{"compound": "SnN2", "space_group": "Pa-3", "method": "HSE06", "theoretical E_g^dir [eV]": 2.630}
{"compound": "Sr2Rb2AsSb", "space_group": "No. 99", "method": "M06", "theoretical E_g^dir [eV]": 2.297}
{"compound": "Mo2STe3", "space_group": "P-3m1", "system": "-2% biaxial strain in the (0001) plane", "method": "BEEF-vdW", "remark": "doubtful: the gap is so narrow that the bands may be crossed or inverted", "theoretical E_g^dir [eV]": 1.123}
{"compound": "ZrGe2O6", "space_group": "Cm", "method": "OFR2", "theoretical E_g^dir [eV]": 3.975}